According to HSE06 hybrid DFT, the (001) surface of Y2Te3 (No. 70) (19.3 Å thick layer) has a theoretical E_gap of 1.4 eV.

At the PBEsol+DMFT level, NaRhF6 (No. 225) shows a maximum long-time d-shell magnetic moment in the paramagnetic phase of 1.668 Bohr magnetons and a max. instantaneous d moment of 2.031 Bohr magnetons.

At the HSE06+D3(BJ) level, neutral V_Se (site 3 of 3) in WMoSSe3 (No. 187) (36 atoms per supercell) shows a theoretical widest gap in the density of states around E_F of 0.820 eV and a theoretical electronic gap between occupied and empty levels of 0.820 eV.

According to mBEEF, a sheet of LuInI6 (C2) (1 layer) (remark: doubtful) has an electron effective mass m* of 0.90 m_0.

According to r2SCAN meta-GGA, Pt8Cu (No. 139) has a theoretical E_gap of 0.0 eV.

According to DFT-LDA, LaZnPO (No. 129) (remark: doubtful: it includes the strain energy of another functional's geometry) has an E_f of -2.0 eV atom⁻¹.

According to PBEsol+DMFT, Cr_Au in L12-ordered Au3Cu (doped with 8.33% chromium) has a maximum long-time d-shell magnetic moment in the paramagnetic phase of 4.310 Bohr magnetons and a max. instantaneous d moment of 4.395 Bohr magnetons.

At the DD-RSH-CAM level, Sn3ZnO4 (No. 6) shows a theoretical E_gap of 1.5 eV.

According to HSE06 hybrid DFT, Zn_Fe (next to 4 B, 8 Co, 1 Fe and 2 Ni) in Fe3Co4NiB4 (No. 35) (1-in-9 replacement) has a D(E) averaged from about 0.4 eV below to about 0.4 eV above E_F of 0.228 states/eV per atom, a spin polarization near E_F of -2.89 %, a total spin moment m_s of the cell of 38.81 Bohr magnetons and a largest on-site spin moment of 2.940 Bohr magnetons.

At the HISS+SOC level, the (11-20) surface of Zn5S2SeTe2 (No. 160) (4.0 Å thick layer) shows an E_vac − E_VBM of 6.5 eV.

According to SCAN0, neutral Ba_i in NaBa4B3N6 (No. 229) (28 atoms per supercell) has a theoretical widest gap in the density of states around E_F of 1.561 eV and a theoretical electronic gap between occupied and empty levels of 0.000 eV.

According to vdW-DF-C09, Sr2In4O7N (P1) (far pair) has a total spin moment m_s of the cell of 2 Bohr magnetons and a largest on-site spin moment of 0.656 Bohr magnetons.

At the HSE12 level, MnPd7 (No. 225) (remark: not the ground state) shows a D(E) averaged from about 0.4 eV below to about 0.4 eV above E_F of 0.390 states/eV per atom, a spin polarization near E_F of -68.04 % and a largest on-site spin moment of 4.516 Bohr magnetons.

According to r2SCAN meta-GGA, the (001) surface of MoAl4 (I4/m) (10.5 Å film) has a D(E) averaged from about 0.2 eV below to about 0.2 eV above E_F of 0.445 states/eV per atom.

According to DFT-LDA, Cd2SnO4 (No. 12) (remark: doubtful: it includes the strain energy of another functional's geometry) has an E_f of -1.6 eV atom⁻¹.

According to r2SCAN-L, ScHfIr2 (No. 123) (remark: doubtful) has a D(E) averaged from about 0.4 eV below to about 0.4 eV above E_F of 0.510 states/eV per atom.